DFT results

Q: What does WC give for Li4Zn4As3P (P-43m)?
A: The computed energy gap is 0.62 eV.

Task: estimate the PBE result for Al3As2P (Cmc21, no. 36).
Answer: formation energy from the elements -0.53 eV per atom

Task: estimate the rSCAN result for La replacing Ba in Ba2HfS4 (I4/mmm, no. 139) (25% La substitution).
Answer: computed largest gap near EF 1.400 eV and computed HOMO-LUMO gap 0.000 eV

Task: estimate the PBE result for NaSbSSe (R3m, no. 160).
Answer: computed largest gap near EF 0.842 eV and computed HOMO-LUMO gap 0.842 eV